Computed values

LDA predicts that Zr3In [P63/mmc, hexagonal] (remark: doubtful: it includes the strain energy of another functional's geometry) has a formation energy of -0.3 eV per atom.

r2SCAN gives SrRh5P2 [Immm, orthorhombic] a formation energy of -0.8 eV per atom.

TM predicts that Mg4La4Bi3SbO2 [Amm2, orthorhombic] (remark: doubtful: it includes the strain energy of another functional's geometry) has a formation energy of -1.3 eV per atom.

MACE-MPA-0 (machine-learned potential) gives Mg3Y3PdCuGa [P-6, hexagonal] a formation energy of -0.5 eV per atom.

WC predicts that Ti5AlPb2 [I4/mcm, tetragonal] (remark: doubtful: it includes the strain energy of another functional's geometry) has a formation energy of -0.2 eV per atom.

r2SCAN+D3(BJ) gives LaH2I [R-3m, rhombohedral] a formation energy of -1.2 eV per atom.

rev-vdW-DF2 predicts that LiBeAs [P63mc] (remark: doubtful: it includes the strain energy of another functional's geometry) has a formation energy of -0.5 eV per atom.

MACE-MPA-0 (machine-learned potential) predicts that CaZnSiGeN4 [I-4, tetragonal] has a formation energy of -0.7 eV per atom.

r2SCAN gives CuGaSn2O6 [R3] a formation energy of -1.6 eV per atom.

rev-vdW-DF2 predicts that ordered Si2Se0.25S0.75 [Cm, monoclinic] (remark: doubtful: it relaxed to a cell whose proportions differ from the given one's by over 8%) has a formation energy of -0.2 eV per atom.

r2SCAN gives Ti8C2N [C2/m, monoclinic] a formation energy of -0.8 eV per atom.

r2SCAN+rVV10 gives YNiF5 [C2/c, monoclinic] (remark: not the ground state) a formation energy of -3.5 eV per atom.

PBEsol predicts that MgHN [Ama2] has a formation energy of -0.7 eV per atom.

PBEsol predicts that Zr4PdAu [P4/mmm, tetragonal] has a formation energy of -0.5 eV per atom.

HSE06 predicts that Sc4BBi2 [I4/mmm, tetragonal] (remark: doubtful: it includes the strain energy of another functional's geometry) has a formation energy of -0.8 eV per atom.

LDA predicts that Au8Ag3Al2 [Cmmm, orthorhombic] (remark: doubtful: it includes the strain energy of another functional's geometry) has a formation energy of -0.1 eV per atom.

PBEsol gives Mg2Hg8SeS7Te2 [C2, monoclinic] a formation energy of -0.4 eV per atom.

TM gives a nanosheet of Zr2TaS6 [C2/m, monoclinic] (1 layer) (remark: doubtful: it includes the strain energy of another functional's geometry) a formation energy of -1.4 eV per atom.

r2SCAN predicts that Ca3WO6 (tricalcium tungstate) [R-3, rhombohedral] has a formation energy of -3.1 eV per atom. In the lab, Ca3WO6 (P21/c) shows a formation enthalpy of -2933 kJ/mol (298 K).

PET-MAD-S 1.6+D3(BJ) (machine-learned potential) predicts that Cd4Zn6SeS3Te6 [Cm] has a formation energy of -0.6 eV per atom.

r2SCAN predicts that CaYAgAl [F-43m, cubic] has a formation energy of -0.3 eV per atom.

r2SCAN gives Pd7SnP2Te2 [I4/mmm, tetragonal] a formation energy of -0.5 eV per atom.

r2SCAN gives Pd8Sn3Pb [Pm] (remark: doubtful: it includes the strain energy of another functional's geometry) a formation energy of -0.4 eV per atom.

vdW-DF3-opt2 gives ordered HfSe0.5Te1.5 [Pm, monoclinic] (remark: doubtful: it includes the strain energy of another functional's geometry) a formation energy of -0.9 eV per atom.

PBEsol gives LaFeSi2 [Cmcm] a formation energy of -0.7 eV per atom.

GAM gives BaZn2Al5 [Immm, orthorhombic] (remark: doubtful: it includes the strain energy of another functional's geometry) a formation energy of 0.3 eV per atom.

PBEsol predicts that Nb6C5N [P-31m, trigonal] has a formation energy of -0.7 eV per atom.

SCAN gives ScNi5 [P6/mmm] (remark: doubtful: it includes the strain energy of another functional's geometry) a formation energy of -0.3 eV per atom.

r2SCAN gives W2Ru2CoPdSi6 [Fmm2] a formation energy of -0.2 eV per atom.

PBEsol predicts that HfSi4Ge2C7 [Cm, monoclinic] has a formation energy of 0.0 eV per atom.

AM05 gives YbAuIn2 [Cmcm, orthorhombic] (remark: doubtful: it includes the strain energy of another functional's geometry) a formation energy of -0.6 eV per atom.

PBEsol gives Sr2Mg6Sn3 [P-62m, hexagonal] a formation energy of -0.3 eV per atom.